{"formula": "tetragonal Zr₄TiZn", "sg": "P4/mmm, tetragonal", "xc": "DFT (PBEsol)", "elastic stiffness constant C33 [GPa]": 132.2, "elastic stiffness constant C44 [GPa]": 45.00, "ν_H": 0.353, "longitudinal acoustic velocity (polycrystalline average) [km s⁻¹]": 4.703, "polycrystalline transverse sound velocity [km s⁻¹]": 2.239, "Debye temperature from elastic constants [K]": 276.7}
{"formula": "rhombohedral LuTlPo₂", "sg": "R3̄m, rhombohedral", "xc": "DFT (PBEsol)", "elastic stiffness constant C33 [GPa]": 56.26, "elastic stiffness constant C44 [GPa]": 29.90, "ν_H": 0.256, "longitudinal acoustic velocity (polycrystalline average) [km s⁻¹]": 2.522, "polycrystalline transverse sound velocity [km s⁻¹]": 1.444, "Debye temperature from elastic constants [K]": 147.2}
{"formula": "rhombohedral Ti₃Ag₃S₈", "sg": "R3̄m, rhombohedral", "xc": "DFT (PBEsol)", "elastic stiffness constant C33 [GPa]": 133.2, "elastic stiffness constant C44 [GPa]": 4.27, "ω_max(Γ) of the simulation cell [cm⁻¹]": 374.3, "ν_H": 0.426}
{"formula": "Nb5W4", "sg": "I4/mmm", "xc": "DFT (PBEsol)", "elastic stiffness constant C33 [GPa]": 388.9, "elastic stiffness constant C44 [GPa]": 63.55, "ν_H": 0.352, "longitudinal acoustic velocity (polycrystalline average) [km s⁻¹]": 5.050, "polycrystalline transverse sound velocity [km s⁻¹]": 2.414, "Debye temperature from elastic constants [K]": 316.9}
{"formula": "NiAu4Cu2", "sg": "I4/mmm", "xc": "DFT (PBEsol)", "elastic stiffness constant C33 [GPa]": 166.8, "elastic stiffness constant C44 [GPa]": 76.79, "ν_H": 0.355}
{"formula": "tetragonal SrMoNiP₂", "sg": "I4̄m2, tetragonal", "xc": "DFT (PBEsol)", "elastic stiffness constant C33 [GPa]": 94.50, "elastic stiffness constant C44 [GPa]": 32.82, "ν_H": 0.277, "longitudinal acoustic velocity (polycrystalline average) [km s⁻¹]": 5.118, "polycrystalline transverse sound velocity [km s⁻¹]": 2.842, "Debye temperature from elastic constants [K]": 360.0}
{"formula": "Sc5In2Al", "sg": "I4/mmm", "xc": "DFT (PBEsol)", "elastic stiffness constant C33 [GPa]": 80.79, "elastic stiffness constant C44 [GPa]": 59.25, "ν_H": 0.298, "longitudinal acoustic velocity (polycrystalline average) [km s⁻¹]": 4.941, "polycrystalline transverse sound velocity [km s⁻¹]": 2.649, "Debye temperature from elastic constants [K]": 317.3}
{"formula": "hexagonal ScPd₆Sn₂", "sg": "P6̄2m, hexagonal", "xc": "DFT (PBEsol)", "elastic stiffness constant C33 [GPa]": 166.0, "elastic stiffness constant C44 [GPa]": 43.02, "ν_H": 0.362, "longitudinal acoustic velocity (polycrystalline average) [km s⁻¹]": 4.514, "polycrystalline transverse sound velocity [km s⁻¹]": 2.101, "Debye temperature from elastic constants [K]": 277.3}
{"formula": "Cr3Mn4", "sg": "I4/mmm", "xc": "DFT (PBEsol)", "elastic stiffness constant C33 [GPa]": 470.3, "elastic stiffness constant C44 [GPa]": 120.5, "ν_H": 0.305, "longitudinal acoustic velocity (polycrystalline average) [km s⁻¹]": 7.511, "polycrystalline transverse sound velocity [km s⁻¹]": 3.976, "Debye temperature from elastic constants [K]": 599.9}
{"formula": "hexagonal RhCu₃Ga₃", "sg": "P6₃/m, hexagonal", "xc": "DFT (PBEsol)", "elastic stiffness constant C33 [GPa]": 265.4, "elastic stiffness constant C44 [GPa]": 59.81, "ν_H": 0.394, "longitudinal acoustic velocity (polycrystalline average) [km s⁻¹]": 4.640, "polycrystalline transverse sound velocity [km s⁻¹]": 1.937, "Debye temperature from elastic constants [K]": 277.7}
{"formula": "tetragonal Mo₃Ge₂Si₄", "sg": "I4/mmm, tetragonal", "xc": "DFT (PBEsol)", "elastic stiffness constant C33 [GPa]": 469.8, "elastic stiffness constant C44 [GPa]": 190.2, "ν_H": 0.167}
{"formula": "hexagonal Ti₂CAs", "sg": "P6₃/mmc, hexagonal", "xc": "DFT (PBEsol)", "elastic stiffness constant C33 [GPa]": 313.5, "elastic stiffness constant C44 [GPa]": 157.9, "ν_H": 0.294}
{"formula": "Rh3Ga2S2", "sg": "R-3m", "xc": "r2SCAN meta-GGA", "elastic stiffness constant C33 [GPa]": 188.1, "elastic stiffness constant C44 [GPa]": 57.88, "ν_H": 0.286, "longitudinal acoustic velocity (polycrystalline average) [km s⁻¹]": 5.205, "polycrystalline transverse sound velocity [km s⁻¹]": 2.851, "Debye temperature from elastic constants [K]": 376.0}
{"formula": "tetragonal Mg₃WRh₄", "sg": "I4/mmm, tetragonal", "xc": "DFT (PBEsol)", "elastic stiffness constant C33 [GPa]": 226.9, "elastic stiffness constant C44 [GPa]": 93.01, "ν_H": 0.280, "longitudinal acoustic velocity (polycrystalline average) [km s⁻¹]": 5.385, "polycrystalline transverse sound velocity [km s⁻¹]": 2.974, "Debye temperature from elastic constants [K]": 404.1}
{"formula": "Y4SnC2Bi", "sg": "P-6m2", "xc": "DFT (PBEsol)", "elastic stiffness constant C33 [GPa]": 154.8, "elastic stiffness constant C44 [GPa]": 45.39, "ν_H": 0.254, "longitudinal acoustic velocity (polycrystalline average) [km s⁻¹]": 4.741, "polycrystalline transverse sound velocity [km s⁻¹]": 2.723, "Debye temperature from elastic constants [K]": 321.6}
{"formula": "tetragonal SrPdSb", "sg": "I4₁md, tetragonal", "xc": "DFT (PBEsol)", "elastic stiffness constant C33 [GPa]": 128.3, "elastic stiffness constant C44 [GPa]": 24.70, "ν_H": 0.333, "longitudinal acoustic velocity (polycrystalline average) [km s⁻¹]": 3.846, "polycrystalline transverse sound velocity [km s⁻¹]": 1.923, "Debye temperature from elastic constants [K]": 215.9}
{"formula": "Ti4AgC3", "sg": "P63/mmc", "xc": "HSEsol", "elastic stiffness constant C33 [GPa]": 331.2, "elastic stiffness constant C44 [GPa]": 52.26, "ν_H": 0.275}
{"formula": "tetragonal Sc₅RuAl₄", "sg": "P4/mmm, tetragonal", "xc": "DFT (PBEsol)", "elastic stiffness constant C33 [GPa]": 104.3, "elastic stiffness constant C44 [GPa]": 88.80, "ν_H": 0.263, "longitudinal acoustic velocity (polycrystalline average) [km s⁻¹]": 6.446, "polycrystalline transverse sound velocity [km s⁻¹]": 3.654, "Debye temperature from elastic constants [K]": 460.6}
{"formula": "tetragonal CaRuIrSi₂", "sg": "I4̄m2, tetragonal", "xc": "DFT (PBEsol)", "elastic stiffness constant C33 [GPa]": 198.7, "elastic stiffness constant C44 [GPa]": 72.18, "ν_H": 0.259, "longitudinal acoustic velocity (polycrystalline average) [km s⁻¹]": 5.659, "polycrystalline transverse sound velocity [km s⁻¹]": 3.226, "Debye temperature from elastic constants [K]": 419.1}
{"formula": "CsSrTeF", "sg": "P4/nmm", "xc": "DFT (PBEsol)", "elastic stiffness constant C33 [GPa]": 60.67, "elastic stiffness constant C44 [GPa]": 5.25, "ω_max(Γ) of the simulation cell [cm⁻¹]": 236.5, "ν_H": 0.355, "longitudinal acoustic velocity (polycrystalline average) [km s⁻¹]": 2.812, "polycrystalline transverse sound velocity [km s⁻¹]": 1.333}
{"formula": "tetragonal CaNb₂Ir₂", "sg": "I4/mmm, tetragonal", "xc": "DFT (PBEsol)", "elastic stiffness constant C33 [GPa]": 221.5, "elastic stiffness constant C44 [GPa]": 46.10, "ν_H": 0.348, "longitudinal acoustic velocity (polycrystalline average) [km s⁻¹]": 4.803, "polycrystalline transverse sound velocity [km s⁻¹]": 2.316, "Debye temperature from elastic constants [K]": 284.6}
{"formula": "trigonal KCaSbI₆", "sg": "P312, trigonal", "xc": "DFT (PBEsol)", "elastic stiffness constant C33 [GPa]": 9.97, "elastic stiffness constant C44 [GPa]": 4.10, "ν_H": 0.341, "longitudinal acoustic velocity (polycrystalline average) [km s⁻¹]": 1.960, "polycrystalline transverse sound velocity [km s⁻¹]": 0.964, "Debye temperature from elastic constants [K]": 91.02}
{"formula": "tetragonal BaSc₂As₂", "sg": "I4/mmm, tetragonal", "xc": "DFT (PBEsol)", "elastic stiffness constant C33 [GPa]": 63.92, "elastic stiffness constant C44 [GPa]": 23.63, "ν_H": 0.267, "longitudinal acoustic velocity (polycrystalline average) [km s⁻¹]": 4.008, "polycrystalline transverse sound velocity [km s⁻¹]": 2.258, "Debye temperature from elastic constants [K]": 253.3}
{"formula": "tetragonal Nb₄WSi₃", "sg": "I4/mcm, tetragonal", "xc": "DFT (PBEsol)", "elastic stiffness constant C33 [GPa]": 399.8, "elastic stiffness constant C44 [GPa]": 95.63, "ν_H": 0.270, "longitudinal acoustic velocity (polycrystalline average) [km s⁻¹]": 6.654, "polycrystalline transverse sound velocity [km s⁻¹]": 3.736, "Debye temperature from elastic constants [K]": 497.6}